Formula & Symmetry & System & Method & Remark & Result \\
\hline
germanium & - & substitutional Nb, charge +1, Nb relaxed off the site, like an interstitial beside a vacancy, no free-carrier scattering & PBEsol (partly with r²SCAN force constants) + T-matrix and Boltzmann transport & the same calculation in r2SCAN missed its lab check on dopants that give free carriers; rough, as it's largely extrapolated to long waves; rough, as its electronic state depends on the k-points; the host's gap nearly or wholly closes in this functional; rough, as an atom is too loosely held to be harmonic; the force constants are rough; sensitive to a small gap between the defect's levels & lattice thermal conductivity at 300 K for a defect concentration of 1 × 10²¹ cm⁻³ 6.25 W m⁻¹ K⁻¹ \\
the reaction SiHCl3* → SiCl3* + H* on Si-terminated Mo3Si(110) precovered with 3.0 CO per nm² & - & 1.35 nm² cell & harmonic transition-state theory on RPBE//rev-vdW-DF2 & may be too fast, as any rise to the separated fragments isn't counted; the reactant is unbound in this method, so this means little & log10(k1/s⁻¹), forward step, T = 200 °C 9.3; log10(k1/s⁻¹), forward step, T = 300 °C 9.8; log10(k1/s⁻¹), forward step, T = 400 °C 10.1 \\
an O vacancy with 2 N in place of 2 O beside it near the interface of amorphous SiO2 on amorphous InGaZnO4 & - & 2.2 Å into the amorphous InGaZnO4 from interface 1 & HSE06 & one site in one model & net spin magnetic moment in charge state +2 2 Bohr magnetons; largest atomic Hirshfeld spin population, on N, charge state +2 0.79 Bohr magnetons \\
gas-phase reaction Cr(iPr-amd)3 → Cr(iPr-amd)2 + iPr-amd & - & iPr-amd: N,N'-diisopropylacetamidinato & a collision-limit estimate on ωB97M(2)//PBE0-D3(BJ) & not checked against measurements & upper bound on log10(k∞/s⁻¹) at 400 °C -1.6 \\
Si & Fd-3m & Ga on Si's site at the perfect screw dislocation, Burgers vector 1/2⟨110⟩, line along ⟨110⟩, core structure: glide set, reconstructed with a double period, one defect per 15.4 Å of line & r²SCAN & - & distance between Ga and its closest neighboring atom at the core, charge -1 2.36 Å; Löwdin charge on Ga at the dislocation core in charge state -1 -0.23 e; distance of the lowest-energy site from the dislocation core centre, charge state -1 1.0 Å; percentage excess in Voronoi volume, in the pristine core, at its preferred site in charge state -1 4.7 % \\
cubic yttrium sesquioxide & - & F substitutional on O adjacent to a Ge substitutional on Y, in its lowest form at each charge & DD-r²SCAN & not checked against measurements & relaxation volume for q = -1, EF at the VBM 7.1 Å^3; relaxation volume in charge state -1 with the Fermi level at the conduction band minimum 2.5 Å^3 \\
antipolar orthorhombic (Pbca) HfO2 with N on 1.56% of the anion sites and F on 1.56% of the anion sites & - & stress-free, Hf32O62NF cell & r²SCAN+rVV10 & - & cell volume per cation 32.97 Å^3 \\
a-InGaZnO (In:Ga:Zn = 3:1:2) & - & O atom (bonded to 3 In and 1 Zn; 3.29 Å from the defect) at two interstitial H from a split H2 (charge 0; as one H on metal and a hydroxyl; the metals nearest to either H are Zn at 1.6 Å, Zn at 1.9 Å, Ga at 2.3 Å, Zn at 2.5 Å and In at 2.7 Å) & r²SCAN & such values missed their lab check; a learned potential made the glass; includes a lasting rearrangement of the glass & ¹⁷O quadrupolar coupling constant C_Q -1.40 MHz; asymmetry ηQ of the quadrupole coupling tensor 0.63 \\
pristine (10-10) face of GaN & - & ordered monolayer of the sulfonic acid C18H38O3S (R-SO3H → RSO3* + H*, R = octadecyl, H* on a surface anion), 2.43 molecules per nm², 2 per cell & rev-vdW-DF2 & this kind of calculation missed its lab check; such changes were mostly too negative & ΔΦ (vacuum level shift, no band bending) -0.44 eV \\
Q³ α-cristobalite SiO2(101) surface (4.9 SiOH nm⁻²) & - & band of the umbrella of CH3 bonded to Al (2 modes per cell) at the reacting site after the step Hf-O-H* + AlMe3 → Hf-O-AlMe2* + CH4 (earlier: HfCl4 binds at O-H and loses Cl as HCl, then H2O replaces the grafted group's Cl with OH, releasing HCl (three times)), 1.6 nm² cell & GGA-PBEsol & not checked against measurements; the product may have lower forms; rough, from few k-points & IR intensity per cell summed over both in-plane directions 89 km/mol \\
beta-trisilicon tetranitride & - & Ir interstitial, charge +2, spin 1/2, about Ci symmetry, nucleus: N with 3 Si at 1.75 to 1.76 Å and 1 Ir at 2.53 Å, 2.53 Å from the atom with the most spin, mean of 2 alike & r²SCAN on HSE06 geometries & in a test radical the isotropic part was over 25% off the all-electron value & ¹⁴N isotropic hyperfine coupling constant 23.3 MHz; ¹⁴N anisotropic hyperfine constant b (A∥ = a + 2b) 6.84 MHz \\
hydroxylated β-Ga2O3(010) with 5.8 terminal and 5.8 bridging OH/nm² & - & reaction O-In(NMe2)2* + H2O → O-In(NMe2)(OH)* + HNMe2 (co-reactant's ligand exchange; following O-H* + In(NMe2)3 → O-In(NMe2)2* + HNMe2; the grafted In is bonded to one O and two OH of the surface), 1.37 nm² cell & HSE06-D3(BJ)//r²SCAN+rVV10 & r2SCAN+rVV10 missed its lab check on barriers; a barrierless path may exist; a higher saddle may lie on the way; the saddle covers only a later part of the step & forward barrier from the beginning of the reaction path 0.04 eV; TS energy vs. separated reactants -1.01 eV \\
pristine (110) face of RuO2 & - & ordered monolayer of the phosphonic acid C8H19O3P (R-PO(OH)2 → RPO3H* + H*, R = octyl, H* on a surface anion), 2.55 molecules per nm², 1 per cell & rev-vdW-DF2 & this kind of calculation missed its lab check; r2SCAN+rVV10's magnetism here may be an artefact; without spin, though the layer may be magnetic & monolayer thickness (top atom of the uncoated surface to top atom of the molecules, excluding H) 6.5 Å \\
m-hafnium(IV) oxide & - & Al substitutional on Hf adjacent to a Nb substitutional on Hf, charge +1, spin 1/2, about C1 symmetry, nucleus: Nb with 7 O at 1.94 to 2.27 Å, part of the defect, 4.04 Å from the atom with the most spin & r²SCAN on HSE06 geometries & transition-metal guests' couplings missed their lab check; a lower, rearranged state exists; in a test radical the isotropic part was over 25% off the all-electron value & isotropic hyperfine parameter a(⁹³Nb) 0.87 MHz; dipolar ⁹³Nb hyperfine coupling T (A∥ = A_iso + 2T) 0.35 MHz \\
monoclinic ZrO2 & P21/c & C on O's site next to Nb on Zr's site, in its lowest form at each charge & r²SCAN & the supercell may bias an open shell's anisotropy; not checked against measurements & change in formation energy per unit tensile biaxial strain in the (001) plane for charge state -2 with the Fermi level at the valence band maximum -98 meV/%; slope of defect formation energy vs. tensile strain, uniaxial stress along [100], charge -2, Fermi level at the valence band edge -113 meV/% \\
Zn2SnO4 (P4122) with 12.5% In substitution for Zn (3.1×10²¹ cm⁻³) & - & periodic array of neutral dopants, site beside 4 O, at the undoped r2SCAN lattice, site symmetry 2, no spin-orbit coupling & r²SCAN & the same calculation in HSE06 missed its lab check; another form is close in energy, and other methods may prefer it & computed dopant-induced band-gap change ΔEg between host-derived band edges -0.287 eV \\
β-ZrF4(100) slab with one ZrF4 unit added & - & ligand transfer F* + Sn(acac)2 → acac* + SnF(acac), which hands acac to the added Zr atom (originally bonded to 6 F), 1.54 nm² cell & RPBE//r²SCAN+rVV10 & not checked against measurements; crowded by its periodic images & binding energy of the reactant on the surface before reaction (negative if bound) -0.36 eV \\
amorphous In-Ga-Zn oxide (In:Ga:Zn = 2:3:1) & - & Ga atom (neighbours O at 1.81, 1.83, 1.83 and 1.84 Å; nearest metal In at 2.94 Å; 3.94 Å from the defect) at an O vacancy (charge +2; the missing O was bonded to 1 In and 2 Ga; nearest metals Ga at 2.2 Å, In at 2.2 Å, Ga at 2.8 Å, Zn at 3.0 Å and In at 3.1 Å) & r²SCAN ΔSCF & not checked against measurements; a learned potential made the glass; without the cell's charged background, about 0.2 eV higher per unit of positive charge & Ga 2p XPS binding energy shift vs. the mean over Ga atoms in the defect-free film -0.21 eV \\
titanium(III) nitride & Fm-3m, cubic & (100) cleavage through a layer of substitutional O on N sites, 2.79 O per nm² or 1 per 4 primitive cells of the plane, neutral cell, cut between atomic planes 2.12 Å apart, with Ti and N outermost on both sides, with O on the relaxed surface after cleaving & r²SCAN & - & electron work function (of the face with O) 2.58 eV \\
Ge dangling bond back-bonded to three Si atoms near the SiO2/relaxed Si0.75Ge0.25(001) interface & - & 0.5 Å into the Si0.75Ge0.25 from interface 2, total charge 0, reaction: Ge• + HF → Ge-F + H & r²SCAN & one path at one site in one model; not checked against measurements & IS energy referenced to the separated reactants, neutral dangling bond and gas-phase HF -0.27 eV; transition-state energy relative to the isolated neutral dangling bond and gas-phase HF 1.66 eV; final-state energy, EFS, with the bare neutral dangling bond and HF in the gas phase as the energy zero 1.29 eV; energy of the separated products relative to the separated reactants 1.34 eV \\
4H-SiC(0001), with one OH on each top Si atom & - & ordered monolayer of the aminosilane C12H29NSi (O-H* + R-SiMe2(NMe2) → O-SiMe2R* + HNMe2, R = octyl), 3.05 molecules per nm², 1 per cell & r²SCAN+rVV10 on rev-vdW-DF2 geometries & not checked against measurements; on the hexagonally stacked one of this polytype's two terraces & reaction energy per molecule relative to the uncoated surface and gas-phase molecules (negative = favorable) -0.73 eV \\
amorphous In2O3 & - & O atom (bonded to 4 In; 2.71 Å from the defect) at interstitial H (charge -1; as H on metal; nearest metals In at 1.9 Å, In at 2.0 Å, In at 2.8 Å, In at 3.3 Å and In at 3.6 Å) & HSE06 on r²SCAN geometries & such values missed their lab check; a learned potential made the glass; usually not the lowest form at this charge; the sign means little, as η is near 1 & ¹⁷O quadrupolar coupling constant C_Q 2.91 MHz \\
H interstitial in low-density amorphous InGaZnO4 (5.53 g/cm³) & - & 168-atom sample no. 1 & HISS + transition-state theory with r²SCAN prefactors & a learned potential made the glass; the activation energy is too high, to judge by measurements & lg(D0 / cm² s⁻¹), charge state +1, Arrhenius fit over 100–400 °C -0.9 \\
Nb4N3 & I4/mmm, tetragonal & Cl interstitial, most stable site, Cl next to 6 Nb and 12 N & r²SCAN & - & Bader charge on Cl -0.80 e; Cl Bader volume 15.3 Å^3 \\
θ-TaN(0001), with a full layer of NH in the places of the next N & - & band of the bend of NH bonded to three Ta (mixed with the symmetric Ta-N stretch of NH bonded to three Ta; the 2nd highest in wavenumber of 3 such; 10 modes per cell), 0.9 nm² cell & r²SCAN+rVV10 & not checked against measurements; an idealized termination & infrared intensity per cell for polarization perpendicular to the surface 0.0 km/mol \\
adsorbate-free Ti (0001) facet & - & C atom (in C6H12NSi2; bonded to 3 H and Si; C-Si 1.86 Å) of reacted SiMe3(NHSiMe3) (split into C6H12NSi2 (on Ti) and 7 × H (on Ti)), coverage 0.84 per nm² & r²SCAN on r²SCAN+rVV10 geometries & other products may be lower; the hole is probably overscreened in this small cell; a charge-transfer final state, so the main line may lie higher & net Bader charge of the core-ionized carbon atom, core-hole charge included -1.38 e; screening electrons gained by the adsorbate with the core hole (Bader count, which overstates charge transfer) 0.64 \\
initially clean α-Al2O3(1-102) slab in which 1.6 oxygen atoms per nm² have each been exchanged for 2 Cl & - & reaction O(surface) + Cl2(g) → 2 Cl(surface) + 1/2 O2(g), 1.22 nm² cell & HSE06//r²SCAN+rVV10 & not checked against measurements; a rebuilt layer, which a real surface needn't reach & mean ΔE_rxn from zero up to this coverage -0.46 eV \\
the transition state for diffusion of O into the Ir(100) surface & - & 1.7 O atoms/nm², between its most stable site up to 2.15 Å deep and that 2.15 to 4.3 Å deep & rev-vdW-DF2 & the real surface reconstructs, unlike this one; the saddle leads to a state with a displaced host atom & maximum host-atom displacement Δr_max 2.12 Å; E_strain(host) 3.68 eV \\
wurtzite AlN & P63mc & Re on Al's site, net spin 1 μB at charge +1 and 0 μB at charge 0 & r²SCAN + one-dimensional multiphonon theory with HSE06 coupling & other routes probably dominate; such values missed their lab check badly, and real capture can be far faster & direct multiphonon electron capture cross-section at 300 K, charge state +1 5.2e-23 cm² \\
carbon & Fd-3m, cubic & Si-vacancy complex, charge -1, spin 1/2, about C2h symmetry, nucleus: C with 4 C at 1.54 to 1.56 Å, 2.49 Å from the atom with the most spin, mean of 4 alike & r²SCAN on HSE06 geometries & in a test radical the isotropic part was over 25% off the all-electron value & isotropic ¹³C hyperfine coupling constant 7.00 MHz; anisotropic ¹³C HFC A_aniso (A∥ = A_iso + 2A_aniso) 1.67 MHz \\
parallel-plate capacitor of wurtzite-type Al0.67Sc0.33N(0001) with both Mo(110) plates grounded & - & 8 cation planes thick, ordered alloy with zigzag chains of the rarer cation, bcc Mo strained to fit the film, abrupt single-domain model, polarized from bottom to top, with one N vacancy in the layer of cation plane 3 from the bottom, one per 83 Å², neutral cell & r²SCAN+rVV10 & not checked against measurements & d(vacancy–nearest Sc) after relaxation 2.09 Å; d(vacancy–nearest Al) after relaxation 1.92 Å \\
substitutional S on a Si site at the tetragonal MoSi2(110)/bilayer-graphene coincidence interface & - & one solute atom per 0.71 nm², matched at 4:13 surface cells, rotated by 13.9°, graphene strained by 2.1% and 1.8% & rev-vdW-DF2 & not checked against measurements; an idealized interface, with no sites tried inside the graphene; the solute relaxes over 1 Å off that site & solute segregation energy to the energetically preferred site from a substitutional site in bulk MoSi2 (negative if bound) -1.69 eV \\